Computed values

Formula & Symmetry & Case & Method & Result \\
\hline
Y$_3$GaO$_6$ & Cmc2$_1$, no. 36 & nitrogen replacing oxygen & r²SCAN, against HSE06's band edges & donor depth below E$_c$ 3.73 eV; depth of the impurity acceptor level above the top of the valence band 2.04 eV; energy separation between the deepest defect level and the nearest band edge 2.04 eV \\
Mn2AlC & P-3m1 & - & DFT-r2SCAN & net magnetic moment μ 0.00 μB/atom \\